Computed values

compound; symmetry; experiment; theory; remark; formation energy [eV/atom]
ordered W₂.₅Mo₀.₅Si; #115; -; PET-MAD-S 1.6 (machine-learned potential); -; -0.10
ordered Cd₀.₅Zn₀.₅Te₀.₂₅S₀.₇₅; #8; -; hybrid DFT (HSE06); -; -0.76
CdPb₄S₄Se; #160; -; r²SCAN+rVV10; -; -0.72
CuInSn₂; #123; -; DFT (r2SCAN); -; 0.31
ordered In₀.₅Al₀.₅GaO₃; #8; -; MS2; doubtful: it includes the strain energy of another functional's geometry; -2.23
indium(III) chloride (InCl₃); #12; formation enthalpy = -128.4 kcal/mol (298 K); rVV10; -; -1.29
AlAsPTl; #160; -; SG4; -; -0.06
Al₃PtZr₂; #65; -; DFT (r2SCAN); -; -0.72
CMo₃NRu; #44; -; hybrid DFT (HSE06); doubtful: it includes the strain energy of another functional's geometry; -0.02
CCsFO₃Sr; #187; -; vdW-DF-cx; doubtful: it includes the strain energy of another functional's geometry; -2.62
ordered AlAs₀.₅Sb₀.₅; #156; -; TM; -; -0.18
Cs2Pb2O3; R-3m; -; DFT (r2SCAN); -; -1.38
In₅Sb₃Se₃; #25; -; DFT (PBEsol); -; -0.22
ordered Mg₀.₇₅Cd₀.₂₅O; #47; -; hybrid DFT (HSE06); -; -2.28
Na2SrGeCl6; R3; -; BLYP; doubtful: it includes the strain energy of another functional's geometry; -1.78
FeMn₅; #189; -; DFT-LDA; doubtful: it includes the strain energy of another functional's geometry; -0.07
Pt₃S₂Se₄; #156; -; rVV10; -; -0.38
SiTiW; #62; -; DFT (PBEsol); -; -0.60
ordered MoS₀.₅Se₁.₅; #12; -; BEEF-vdW; -; -0.70
AlMo₄Pt₃; #38; -; DFT-LDA; doubtful: it includes the strain energy of another functional's geometry; -0.30
CuIr₂Ru; #123; -; RPA@r²SCAN; -; 0.05
AlBInSb₃; #8; -; DFT (r2SCAN); -; 0.07
BiHS₂; #12; -; rVV10; -; -0.35
ordered Mg₀.₂Cd₀.₈Te; #44; -; DFT (r2SCAN); -; -0.66